Ga6P5As [P3m1] | DFT-PBEsol | length of lattice vector a: 3.872 Å | c-axis length: 18.95 Å
NbTi2N3 (001) surface [I4/mmm, no. 139], 12.9 Å thin film | DFT-PBEsol | density of states N(E) averaged over approximately EF ± 0.2 eV: 0.477 states/eV per atom
SnSiO4 [P2_1, no. 4] | PW91 (remark: doubtful) | reciprocal of the direction-averaged inverse hole effective mass: 5.487 mₑ
cubic AlAs (110) surface, 12.2 Å thin film | SevenNet-0+D3(BJ) (machine-learned potential) | surface energy σ: 0.85 J/m2
Ru2PSb [Pmn2_1, no. 31], Se_P center, doped with 25% selenium | DFT-PBE | length of lattice vector a: 3.484 Å | unit-cell edge length b: 5.931 Å | c-axis length: 6.474 Å | mean dopant–neighbour distance over the 6 closest atoms: 2.612 Å | change in average atomic volume: 4.872 %
PdMnAs [P31m, no. 157], V_As^0 center (next to 3 Mn and 6 Pd), 27-site supercell | DFT-PBE | mean radial shift ⟨Δr⟩ of the defect's first neighbours (negative if inward): -0.199 Å | largest host-atom relaxation distance: 0.391 Å
NbMoSSe3 [P3m1], P substituting for S, 1 in 4 | DFT-r2SCAN | density of states N(E) averaged over approximately EF ± 0.4 eV: 0.326 states/eV per atom
GaAs [Cmc2_1, no. 36], V_Ga^0 center, (10-10) biaxial strain ε = +1%, 32-atom cell, As-rich limit | DFT-PBEsol | formation enthalpy: 2.58 eV
AlYLuMg (110) surface [F-43m, no. 216], 7.6 Å thin film | DFT-PBEsol | nearest-neighbor distance averaged over all atoms: 3.069 Å | extent of the slab's atomic coordinates along the surface normal: 5.615 Å | minimum interatomic distance: 3.042 Å
AlZnScO4 [R3m, no. 160] | revPBE | calculated min. direct gap: 3.554 eV
CdHf, (110)-oriented film, slab thickness ca. 9 Å, Miller indices {100} in the underlying cubic lattice, Tl substitution at the outermost Cd positions | DFT (LDA) | calculated VBM–CBM gap: 0.00 eV
Nb3TaO10 [Cm, no. 8] | DFT-r2SCAN | E_f: -2.91 eV/atom
Ir2TaZrSi2 (100) surface [Pmn2_1, no. 31], 5.8 Å thin film | DFT-PBE | surface energy σ: 2.60 J/m2
PtSeTe [P3m1, no. 156], Bi_Te center, 1 of 9 replaced | PET-MAD-S 1.6 (machine-learned potential) (remark: doubtful: it relaxed to a cell whose proportions differ from the given one's by over 8%) | substitution energy E_sub: 0.06 eV
Zr2NbMoC4 [C2/m] | DFT-PBE | bulk modulus B: 269 GPa
BiCs3SbBr9 [P3m1, no. 156] | PW91 | reciprocal of the direction-averaged inverse hole effective mass: 1.404 mₑ